Simulation summary

With r2SCAN+rVV10, we obtain for the reaction Si-O + H2O → Si-OH + H-O of one molecule with one Si-O bond in bond-switch-generated a-SiO2 of normal density (site selected as typical, Si–O distance 1.6 Å, first shell of 4 O for the attacked Si and 2 Si for the leaving O, Si–O–Si = 156°) (remark: this method missed its lab check on reaction energies; the glass is a bond-switching model) a reaction energy (from the free gas and the empty glass, negative if favourable) of 0.36 eV.
Calculations on Hf(MeCp)2Me(OMe) adsorbed on β-Si3N4(0001) with 6.0 NH2 and 6.0 NH per nm² (molecular adsorption, coverage 0.67 nm⁻²) with r2SCAN+rVV10 (remark: not checked against measurements) yield an adsorption energy (negative if bound) of -0.83 eV.
Calculations on a lone calcium (Ca) atom on free-standing monolayer hexagonal BN with a single B vacancy whose 3 surrounding atoms are O-substituted with HSE06+rVV10 on r2SCAN+rVV10 geometries (remark: not checked against measurements) yield a barrier to pass through the sheet from where it lands of 2.96 eV.
With HSE06 (partly with r2SCAN force constants) + T-matrix and Boltzmann transport, we obtain for substitutional carbon in alpha-germanium (neutral defects at 1e20 cm⁻³) (remark: the same calculation in r2SCAN missed its lab check) a mean phonon-defect scattering rate (0.5 THz) of 0.010 ns⁻¹, a mean phonon-defect scattering rate (1 THz) of 0.18 ns⁻¹, a mean phonon-defect scattering rate (1.5 THz) of 1.2 ns⁻¹, a mean phonon-defect scattering rate (2 THz) of 11 ns⁻¹, a mean phonon-defect scattering rate (3 THz) of 74 ns⁻¹ and a mean phonon-defect scattering rate (4 THz) of 87 ns⁻¹.
With B2GP-PLYP-D3(BJ)//ωB97X-D3(BJ), we obtain for the process IrCl2(OH)(g) + e⁻ → IrCl(OH)(g) + Cl⁺(g) + 2e⁻ (remark: not checked against measurements; a ground state's spin is unsure) a thermochemical threshold energy at 0 K of 15.68 eV.
With HSE06, we obtain for wurtzite GaN co-doped with Be (25% of cation sites) and Si (25% of cation sites) (stress-free, Ga24Be12Si12N48 SQS supercell, one configuration) (remark: not checked against measurements) a longitudinal sound speed along c at open circuit of 9.31 km/s.
Calculations on an ordered monolayer of the carboxylic acid C9H18O2 (R-COOH → RCOO* + H*, R = octyl, H* on a surface anion) on adsorbate-free α-Al2O3(0001) (molecular coverage 5.11 nm⁻², 1 per periodic cell) with rev-vdW-DF2 (remark: this kind of calculation missed its lab check; such tilts were far too large) yield a tilt of the tails from the surface normal of 29 degrees.
With ωB97X-D3(BJ), we obtain for the product complex of the gas-phase silylation WH2Cp2 + SiH4 → WH2(SiH3)Cp + CpH (spin-zero state) a H-C distance (bond that the reaction forms) of 1.10 Å and a H-C Mayer bond order (bond that the reaction forms) of 0.94.